Sc8C2O in C2/m by HSEsol -> calculated electronic band gap 0.00 eV
Rh₃Pt in No. 194 by DFT-LDA -> calculated electronic band gap 0.00 eV
Pd₃Au₃Ag₃In₄Sn₂ in No. 146 by HISS -> calculated electronic band gap 0.00 eV
HfGeTe, (100) film, about 10 Å thick, with Sn for the outermost Ge by GGA-PBEsol -> calculated electronic band gap 0.00 eV
CuAgB₂C₈N₈ in No. 216 by evGW0@PBEsol -> calculated electronic band gap 5.93 eV
KLiTlSb in No. 160 by GGA-PBEsol -> calculated electronic band gap 0.19 eV
Sc₆PAs₅(010) in No. 12, slab thickness = 17.1 Å by HSE -> calculated electronic band gap 0.00 eV
Zr₅Ti₄Ir₄(110) in No. 87, slab thickness = 22.4 Å by GGA-PBEsol -> calculated electronic band gap 0.00 eV
MgS₂C₂O₆F₆ in No. 148, isolated sheet, 1 ML by TASK (remark: doubtful) -> calculated electronic band gap 8.67 eV
delafossite SmCuO₂ by HSE12s -> calculated electronic band gap 0.00 eV
åkermanite-type Sr₂CuSi₂O₇ by HSE -> calculated electronic band gap 3.70 eV
La₂AsSe in No. 123 by r²SCAN -> calculated electronic band gap 0.00 eV
LiI in Fm-3m, (110) surface, 4.2 Å film by GW (G0W0 from r²SCAN) (remark: doubtful) -> calculated electronic band gap 7.05 eV [measured: bulk LiI (Fm-3m): band gap = 5.9 eV]
Mg₂PtSn in No. 194 by OFR2 -> calculated electronic band gap 0.00 eV
Ca2AuGa in P4/mmm, (110) surface, 7.6 Å film by mBEEF -> calculated electronic band gap 0.00 eV
MgGaAs in No. 5 by HSE12s -> calculated electronic band gap 0.54 eV
Rh₆CuAl₅(010) in No. 65, slab thickness = 18.8 Å by HSE -> calculated electronic band gap 0.00 eV
ordered In₀.₂₅Al₀.₇₅P₀.₅As₀.₅ in No. 160 by HSE -> calculated electronic band gap 1.97 eV
ZrTiSn(100) in No. 139, slab thickness = 7.9 Å by HSE -> calculated electronic band gap 0.00 eV
ScHfIrPd(110) in No. 216, slab thickness = 9.2 Å by r²SCAN -> calculated electronic band gap 0.00 eV
Rb₃Na₂AuSb₂(112̄0) in No. 166, slab thickness = 11.5 Å by HSE -> calculated electronic band gap 0.88 eV
InGa2Al3Sb4P2 in P1 by HSE -> calculated electronic band gap 1.25 eV
Bi₂O₃ (bismuth oxide) in No. 60, (010) face, slab thickness = 10.4 Å by HSE -> calculated electronic band gap 3.46 eV [measured: bulk Bi2O3 (α, monoclinic, P21/c): band gap = 2.8 eV]
Ba₄NiPt₇P₁₂ in No. 2 by WC -> calculated electronic band gap 0.00 eV